According to PET-MAD-S 1.6 (machine-learned potential), cesium copper arsenide (Cs2CuAs) [Cmcm] has a volume of 35.1 A^3/atom.